Computed values

[PBEsol] YRhZn (space group P31m), neutral Rh-on-Y antisite, 27-atom cell, from the pure elements: formation energy = 2.5 eV
[PBEsol] ZrIr5P (space group #123), neutral Ir-on-Zr antisite defect (Ir_Zr), 28-atom cell, μ_i = μ_i(pure element): formation energy = 3.9 eV
[r2SCAN+D3(BJ)-ATM] Ba6PdAg5 (space group #12), neutral interstitial Pd (Pd_i), 36-atom cell, μ_i = μ_i(pure element): formation energy = -0.2 eV
[LDA] ordered MoS0.25SeTe0.75 (space group #8), neutral Se vacancy (V_Se) (site 2 of 4), 24-atom cell, μ_i = μ_i(pure element) (remark: doubtful: it includes the strain energy of another functional's geometry): formation energy = 3.6 eV
[OFR2] Heusler NbNi2Sn, neutral Ni vacancy (V_Ni), 32-atom cell, μ_i = μ_i(pure element) (remark: doubtful: it includes the strain energy of another functional's geometry): formation energy = 0.5 eV
[LDA] CaMgAl4 (space group #216), neutral Mg-on-Al antisite defect (Mg_Al), 48-atom cell, μ_i = μ_i(pure element) (remark: doubtful: it includes the strain energy of another functional's geometry): formation energy = 0.2 eV
[r2SCAN] PdAgO2 (space group #10), neutral Pd vacancy (V_Pd) (6-fold site), 24-atom cell, μ_i = μ_i(pure element): formation energy = 4.4 eV
[PBEsol] VW4CN4 (space group #156), neutral N-on-C antisite defect (N_C), 40-atom cell, μ_i = μ_i(pure element): formation energy = 0.0 eV
[r2SCAN] SiBi3O7 (space group P63), neutral Si vacancy, 44-atom cell, from the pure elements: formation energy = 10.2 eV
[PET-OMat-S (machine-learned potential)] In4Ga2As5Sb (space group #1), neutral Ga vacancy (V_Ga) (site 2 of 2), 24-atom cell, μ_i = μ_i(pure element): formation energy = 1.9 eV
[LDA] TiNiSi (space group #189), neutral Ni vacancy (V_Ni), 27-atom cell, μ_i = μ_i(pure element) (remark: doubtful: it includes the strain energy of another functional's geometry): formation energy = 2.7 eV
[r2SCAN] NiCuZnAl (space group #99), neutral Cu-on-Zn antisite defect (Cu_Zn), 32-atom cell, μ_i = μ_i(pure element): formation energy = 0.3 eV